Computed values

1. SiMe3(NMe2) adsorbed on Ge(100)-(2×1), with one SH and one H on each dimer, and every SH on the same side of the row, coverage 0.78 per nm², intact: rev-vdW-DF2//r²SCAN+rVV10 (remark: not checked against measurements; at best metastable, as a reacted form is lower in r2SCAN+rVV10) energy of adsorption, negative when adsorption is favorable -0.53 eV
2. Ta2N (P-31m), dissolved Sb, rich limits set by the pure elements or spontaneous vacancies, ignoring other compounds: PBEsol on r²SCAN geometries (remark: not checked against measurements) activation energy for interstitial diffusion at equilibrium under Ta-rich conditions, referenced to the most stable site 5.86 eV, activation energy for interstitial diffusion at equilibrium under N-rich conditions, referenced to the most stable site 7.44 eV
3. amorphous In-Ga-Zn-O (In:Ga:Zn = 2:1:1), H atom (of a hydroxyl; nearest O at 0.983 and 1.87 Å; its O has Ga at 1.87 Å (which has 4 O), In at 2.17 Å (6 O)) at interstitial H (charge +1; as a hydroxyl; nearest metals Ga at 2.3 Å, In at 2.6 Å, In at 2.8 Å, Ga at 3.1 Å and In at 3.2 Å): HSE06 on r²SCAN geometries (remark: such values missed their lab check, which had only other elements; a learned potential made the glass; includes a lasting rearrangement of the glass) ²H quadrupole coupling constant C_Q 0.243 MHz, electric field gradient asymmetry parameter 0.09
4. HfSiO4 (I4_1/amd), Al-Ti pair (Al_{Si}–Ti_{Hf}), charge +2, spin 3/2, about C1 symmetry, nucleus: O with 1 Si at 1.63 Å, 1 Hf at 2.27 Å and 1 Ti at 2.30 Å, 4.04 Å from the atom with the most spin: PBEsol on HSE06 geometries ¹⁷O isotropic hyperfine coupling constant -17.9 MHz, uniaxial hyperfine constant b of the oxygen-17 nucleus (A∥ = a + 2b) -17.5 MHz, ¹⁷O NQCC 3.77 MHz, spin density integrated over the atom's Voronoi cell 0.359 electrons